| Crystal | Space group | Functional | Result |
|---|---|---|---|
| SrCoNpO₅ | C2/c, #15 | r²SCAN+U | Co atomic magnetic moment μ(Co) 2.45 μB; Np atomic magnetic moment μ(Np) 1.10 μB |
| KSb2Cl7 | P-1 | r²SCAN+rVV10 | mean atomic volume 28.8 A^3/atom |
| KFeAs₂O₇ | P1̄, #2 | r²SCAN+U | elastic stiffness C44 27.1 GPa; elastic stiffness C55 44.7 GPa; elastic stiffness C66 29.2 GPa; elastic stiffness C14 4.5 GPa; elastic stiffness C15 -4.0 GPa; elastic stiffness C16 1.1 GPa |
| K₂InPuCl₆ | P2₁/c, #14 | r²SCAN+rVV10 | ΔEf -2.11 eV per atom |
| LaPd5Al2 | Immm | r²SCAN | orbital-resolved DOS at EF for La 5d (eV⁻¹ per La atom) 1.00; orbital-resolved DOS at EF for La 4f (eV⁻¹ per La atom) 0.079; orbital-resolved DOS at EF for Pd 4d (eV⁻¹ per Pd atom) 0.18; orbital-resolved DOS at EF for Al 3p (eV⁻¹ per Al atom) 0.58 |
| Ca3Ag7Zn4 | C2/m | r²SCAN | orbital-resolved DOS at EF for Ca 3d (eV⁻¹ per Ca atom) 0.49; orbital-resolved DOS at EF for Ag 4d (eV⁻¹ per Ag atom) 0.037; orbital-resolved DOS at EF for Zn 3d (eV⁻¹ per Zn atom) 0.005 |
| Fe2PtAu | Pmmm | r²SCAN | reflectance at 450 nm 53 %; reflectance at 550 nm 60 %; reflectance at 633 nm 61 %; reflectance at 650 nm 61 % |
| double perovskite Sr₂TbRuO₆ | - | r²SCAN | electron effective mass mn* (density of states) 1.9 m₀; effective conduction band density of states (300 K) 6.7e+19 cm⁻³; CB1–CB2 separation within the CBM spin channel 0.34 eV; hole effective mass mh* 3.7 m₀; density-of-states mass md* for holes 5.0 m₀; VB effective density of states at room temperature 2.8e+20 cm⁻³ |